rh-In2O3, substitutional Mg impurity at the In site by r2SCAN with HSE06 band edges (remark: further charges may be stable) -> free-to-bound emission linewidth at 300 K (electron capture in charge state 0) 0.60 eV
NdBi2O4Br (P4/mmm), Sn on Bi's site by r2SCAN with HSE06 band edges -> unpaired-electron count n_unp at a net charge of +1 0.00, unpaired-electron count n_unp at a net charge of 0 1, unpaired-electron count n_unp at a net charge of -1 0.00
beta-ZrNBr, N vacancy defect by r2SCAN+rVV10 with HSE06 band edges (remark: further charges may be stable) -> ZPL (e⁻ capture at q = +2) 1.52 eV, relaxation energy for electron capture in charge state +2 0.42 eV, average phonon energy ⟨ħω⟩ for electron trapping at a defect of charge +2 49 meV, lower bound on the electron–phonon coupling strength (Huang–Rhys S) for electron capture at defect charge +2 8.5, classical ΔEb for nonradiative electron capture at charge +2 0.73 eV, free-to-bound emission peak (radiative electron capture, initial q = +2) 1.10 eV
(11-20)-oriented rhombohedral BiFeO3 surface (R3c), O termination above O and O by r2SCAN+U -> Δz of surface O (positive away from the slab center) -0.39 Å
NiCr2S4 (C2/m), (30-1) surface, ending in 2 S over NiCr2, from the bulk band edges by DFT-r2SCAN -> electron affinity (EA) 5.29 eV
(001)-oriented ThCr2Si2-type SrRh2As2 surface, half a plane of Sr termination above As by DFT-r2SCAN -> mean in-plane tensile surface stress 0.7 N/m
Y6WO12 (R-3), self-trapped electron by DFT-r2SCAN -> EST 0.87 eV, energy level below the conduction band minimum 1.84 eV, structural distortion energy ΔE_dist 0.97 eV
(100)-oriented BaO3 surface (Aea2), O termination above BaO by DFT-r2SCAN -> mean in-plane tensile surface stress 0.7 N/m
CsYMo2O8 (P2/c), (10-1) surface, ending in half a plane of O over O by DFT-r2SCAN -> surface energy per unit area 0.39 J/m2
Y2Fe2O7 (Fd-3m) by r2SCAN+U -> enthalpy of formation -2.58 eV atom⁻¹
quartz-type GaAsO4, As-on-Ga antisite defect by DFT-HSE06 (remark: further charges may be stable) -> (+2/0) defect level above the top of the valence band 2.75 eV, (+2/0) defect level below the bottom of the conduction band 2.66 eV
magnesite (MgCO3), interstitial O by DD-RSH-CAM -> (+1/0) defect level above the top of the valence band 2.54 eV, (+1/0) defect level below the bottom of the conduction band 7.61 eV, (0/-2) defect level above the top of the valence band 5.60 eV, (0/-2) defect level below the bottom of the conduction band 4.55 eV